Simulation summary

| compound | space group | case | functional | carbon-13 contact hyperfine coupling [MHz] | axial component b of the carbon-13 hyperfine tensor (A∥ = a + 2b) [MHz] | net spin within the atom's Voronoi cell [electrons] | s-projected spin magnetization within the atom's PAW sphere [electrons] | p-projected spin magnetization within the atom's PAW sphere [electrons] |
|---|---|---|---|---|---|---|---|---|
| beta-carborundum | - | $\mathrm{Ni_{Si}}$, 3C polytype, charge +1, spin 1/2, about C3v symmetry, nucleus: C with 4 Si at 1.89 Å, 4.78 Å from the atom with the most spin, mean of 3 alike | HSE06 hybrid DFT | 4.59 | 0.66 | 0.004 | 0.001 | 0.002 |
| C | Fd-3m | B on C's site next to Mg on C's site, charge +1, spin 1, about C3v symmetry, nucleus: C with 4 C at 1.50 to 1.56 Å, 1.5 Å from the atom with the most spin, mean of 6 alike | HSE06 hybrid DFT | -5.84 | 1.47 | 0.011 | -0.002 | 0.003 |